Simulation summary

Cu<sub>3</sub>SSe<sub>2</sub> [Cmcm]
functional: DFT-PBE
remark: without LO-TO splitting
maximum zone-center phonon frequency (no LO-TO splitting): 289 cm^-1

cubic perovskite sodium niobate
functional: PBE+D3(BJ)-ATM
K<sub>0</sub>: 188 GPa
observed: NaNbO3 (Pbcm): bulk modulus = 157.5 GPa (298 K)

HfNiSi<sub>4</sub>Ti<sub>2</sub> [Pm], -0.75% biaxial strain parallel to (100)
functional: PET-OMat-S (machine-learned potential)
E(ε) − E(0): 1.093 meV/atom
direction-averaged in-plane stress σ<sub>ip</sub> (positive for tension): -1.444 GPa

Y2AgGa [P4/mmm], at 6 GPa
functional: DFT-PBEsol
lowest zone-center optical phonon frequency (negative if imaginary): 108.8 cm^-1

AgScSe<sub>2</sub> [P4/mmm]
functional: PW91
density of electronic states g(E) within roughly 0.2 eV on either side of the Fermi level: 0.344 states/eV per atom
average band velocity magnitude at E<sub>F</sub>: 4.989 10⁵ m/s

Sc2NiFeO6 [R3]
functional: PET-OMat-S (machine-learned potential)
c<sub>44</sub>: 53.52 GPa

AlIr<sub>4</sub>Mn<sub>3</sub> [Im-3m]
functional: DFT-r2SCAN
magnetic moment per atom: 1.50 μB per atom

VPtTe4 [P2/m], -2.4% uniaxial strain along [100]
functional: revPBE
calculated band gap E<sub>g</sub>: 0.00 eV